With r²SCAN, we obtain for a (10-10) slab of Ti2Si (space group P6_3/mmc) (3.8 Å film) a work function Φ of 4.01 eV.
Calculations on the (11-20) surface of Co2NiCu (space group P3m1) (3.7 Å film) with PBEsol+DMFT yield a maximum dynamically screened moment of a d shell in the paramagnetic state of 1.584 Bohr magnetons, a maximum instantaneous local moment of a d shell of 1.858 Bohr magnetons and a quasi-particle mass in units of the bare band mass of 4.092.